Q: What does r²SCAN on HSE06 geometries give for Be on the Ga site (Be_Ga) in beta-Ga2O3 (C2/m) (charge 0, spin 1/2, on the Ga site with 4 O at a mean 1.84 Å, about Cs symmetry, nucleus: Ga with 4 O at 1.83 to 1.87 Å, 3.36 Å from the atom with the most spin, mean of 2 alike) (remark: the isotropic part lacks core polarization; in a test radical the isotropic part was over 25% off the all-electron value)?
A: The Fermi contact term for ⁶⁹Ga is -6.34 MHz and the anisotropic part (A∥ − a_iso)/2 of the ⁶⁹Ga hyperfine interaction is 0.39 MHz.

Q: What does HSE06 give for the Ga-Ga pair (Ga_As–Ga_As) in cubic GaAs (charge 0, spin 1, about Cs symmetry, nucleus: Ga with 4 As at 2.45 to 2.47 Å, 6.13 Å from the atom with the most spin) (remark: the ground state is unsure; the isotropic part lacks core polarization)?
A: The Fermi contact term for ⁶⁹Ga is 26.3 MHz and the anisotropic part (A∥ − a_iso)/2 of the ⁶⁹Ga hyperfine interaction is 6.45 MHz.

Q: What does PBEsol on HSE06 geometries give for the Mg-Li pair (Mg_Zn–Li_Zn) in ZnGaInO4 (P2/m) (Ga and Zn ordered in rows, charge 0, spin 1/2, about C1 symmetry, nucleus: Ga with 4 O at 1.84 to 1.88 Å, 2.65 Å from the atom with the most spin) (remark: the isotropic part lacks core polarization)?
A: The Fermi contact term for ⁶⁹Ga is -20.1 MHz and the anisotropic part (A∥ − a_iso)/2 of the ⁶⁹Ga hyperfine interaction is -0.16 MHz.

Task: estimate the r²SCAN on HSE06 geometries result for interstitial Ru in wurtzite GaN (P63mc) (charge +1, spin 1/2, about Cs symmetry, nucleus: Ga with 4 N at 1.84 to 2.14 Å and 1 Ru at 2.28 Å, 2.28 Å from the atom with the most spin, mean of 2 alike) (remark: this charge is never the stable one; the isotropic part lacks core polarization; in a test radical the isotropic part was over 25% off the all-electron value).
Answer: Fermi contact term for ⁶⁹Ga 1.77 MHz and anisotropic part (A∥ − a_iso)/2 of the ⁶⁹Ga hyperfine interaction 3.01 MHz

Q: What does DD-PBE0 on HSE06 geometries give for the Cu-Ga pair (Cu_i–Ga_Al) in α-Al2O3 (R-3c) (charge +2, spin 1/2, about C1 symmetry, nucleus: Ga with 6 O at 1.86 to 2.17 Å, part of the defect, 3.76 Å from the atom with the most spin) (remark: the isotropic part lacks core polarization)?
A: The Fermi contact term for ⁶⁹Ga is 4.75 MHz and the anisotropic part (A∥ − a_iso)/2 of the ⁶⁹Ga hyperfine interaction is 1.18 MHz.

Task: estimate the DD-PBE0 on HSE06 geometries result for Ta on Ga's site in zinc-blende GaP (F-43m) (charge 0, spin 1, about Td symmetry, nucleus: Ga with 4 P at 2.36 Å, 7.72 Å from the atom with the most spin, mean of 12 alike) (remark: the isotropic part lacks core polarization).
Answer: Fermi contact term for ⁶⁹Ga 3.66 MHz and anisotropic part (A∥ − a_iso)/2 of the ⁶⁹Ga hyperfine interaction 0.18 MHz